Within PET-OMat-S (machine-learned potential), Fe3PtPd2 in P4/mmm is found to have a lowest optical phonon at the zone centre (negative if imaginary) of 69.93 cm⁻¹.